r²SCAN gives a carbon–silicon defect pair (C(O)–Si(Hf)) in m-HfO2 (O site surrounded by 4 Hf atoms averaging 2.20 Å away, m_tot(q = 0) = 0 μB, m_tot(q = -1) = 1 μB) (remark: it has rearranged away from the named sites; one charge is never the lowest (negative U); a lower electronic state was found; the host also self-traps holes; such energies were too low in their lab check) a vertical emission energy for radiative capture of a hole by the defect in charge state -1 of 0.61 eV.
PBEsol (partly with r2SCAN force constants) + T-matrix and Boltzmann transport gives substitutional molybdenum on the aluminum site in wurtzite AlN (orientation-averaged, defect charge -1, spin moment 4 μ_B, neglecting scattering by free electrons and holes) (remark: the same calculation in r2SCAN missed its lab check on dopants that give free carriers; the defect's scattering is probably a little low; leaves out scattering by the defect's spin or reorientation; rough, as an atom is too loosely held to be harmonic; rough, as its distortion may be an artifact of one k-point) a critical defect concentration for a 10% drop in κ_L at room temperature of 2.2e+18 per cm³ and a critical defect concentration for a 50% drop in κ_L at room temperature of 3.4e+19 per cm³.
r2SCAN+rVV10//rev-vdW-DF2 predicts that solid Yb(C12H26N5)(C5H5)2 (C12H26N5 has SMILES CC(C)N=C(N=C(N(C)C)N(C)C)[N-]C(C)C) (molecular crystal, space group P-1, 2 formula units per primitive cell) (remark: the same calculation in rev-vdW-DF2 missed its lab check on differences between like compounds) has a sublimation energy at 0 K without ZPE of 154.5 kJ mol⁻¹ and a molar enthalpy of sublimation at T = 298 K, taken as the electronic sublimation energy minus 2RT of 149.5 kJ mol⁻¹.
rev-vdW-DF2 gives the PtSSe/SnS2 heterobilayer (PtSSe on top, ordered S-Pt-Se from the bottom) at the midpoint between the AbC AbC and AbC BcA stackings (stacking sequence read from the bottom up, capital letters denote anions, lattice-matched by strain) (remark: not checked against measurements) an electrostatic potential of the top vacuum region relative to the bottom one of 618.6 mV.